Calculated properties

Q: What does DD-PBE0 on HSE06 geometries give for a sulfur–magnesium defect pair (S_{O}–Mg_{Ga}) in beta-gallium oxide (space group C2/m, no. 12) (charge 0, spin 1/2, on the O site with 3 Ga at a mean 1.91 Å and the Ga site with 6 O at a mean 2.00 Å, about C1 symmetry, nucleus: Ga with 6 O at 1.92 to 2.07 Å, 3.19 Å from the atom with the most spin) (remark: this charge is never the stable one)?
A: The nuclear quadrupole coupling constant (NQCC) of gallium-69 is 10.0 MHz and the site spin magnetisation (Voronoi-cell integration) is -0.003 electrons.